First-principles data

At the r²SCAN+rVV10 level, SrMnC [P4/nmm] shows a d(log moment)/d(log volume) of 0.40 and a bulk modulus (K) of 65.6 GPa.